DFT results

Within HSE06 hybrid DFT, CuAu-ordered Ga$_{2}$AsSb is found to have a calculated E$_{g}$ of 0.47 eV. Experiment gives GaAs0.5Sb0.5 (alloy, F-43m) a band gap of 0.81 eV. A sheet of ZrTiTe4 (+1.2% biaxial strain in its plane) was studied in HSE06 hybrid DFT, where its calculated E$_{g}$ equals 0.00 eV. Within GW (G0W0@LDA), tetragonal BTO [P4mm] is found to have a calculated E$_{g}$ of 3.41 eV. In the lab, it shows a band gap of 3.3 eV (n-type). CaNbAsO6 [P312] (on the lattice of PbNbAsO6) was studied in PW91, where its calculated E$_{g}$ equals 2.18 eV. Within optB88-vdW, NbReS2Se2 [P-6m2] (+3% biaxial strain in the (0001) plane, other dimensions held) is found to have a calculated E$_{g}$ of 0.00 eV. LiH [Fm-3m] (-3.6% biaxial strain in the (111) plane, other dimensions held) was studied in GW (G0W0@PBE), where its calculated E$_{g}$ equals 4.75 eV. Within PBE+D3(BJ), LiC [Immm] ((001) plane strained biaxially by +3%) is found to have a calculated E$_{g}$ of 3.25 eV. Within vdW-DF2, fluorite-type cobalt disilicide ((110) biaxial strain, ε$_{∥}$ = -2.25%, ε$_{⊥}$ = 0) is found to have a calculated E$_{g}$ of 0.00 eV. Within GLLB-SC, Si3GeSn2 [I-4m2] (at 3 GPa) is found to have a calculated E$_{g}$ of 0.57 eV. Within DFT (PBEsol), Al$_{3}$Ga$_{3}$WO$_{12}$ [R3] is found to have a calculated E$_{g}$ of 3.07 eV. Ti$_{2}$W$_{5}$ [Fmmm] (under uniaxial strain of +2% in the [100] direction, other dimensions fixed) was studied in r2SCAN meta-GGA, where its calculated E$_{g}$ equals 0.00 eV. Within GFN1-xTB (tight binding), a two-dimensional (2D) nanosheet of W$_{2}$SeS$_{3}$ is found to have a calculated E$_{g}$ of 2.14 eV. GaBPSb [P3m1] ((10$\bar{1}$0) plane strained biaxially by -1.6%) was studied in GLLB-SC, where its calculated E$_{g}$ equals 0.69 eV. indium monosulfide (InS) [Fm$\bar{3}$m] (lattice fixed to that of GdS) was studied in DFT (PBE), where its calculated E$_{g}$ equals 0.00 eV. Experiment gives unstrained InS (β, orthorhombic, Pnnm) a band gap of 2.07 eV (indirect). Within GW (G0W0@PBE), lithia (Li$_{2}$O) [Fm$\bar{3}$m] is found to have a calculated E$_{g}$ of 7.36 eV. Experiment gives Li2O (Fm-3m) a band gap of 8.0 eV (single crystal). WPCl [P-6m2] (at 2 GPa) was studied in DFT-LDA, where its calculated E$_{g}$ equals 0.00 eV.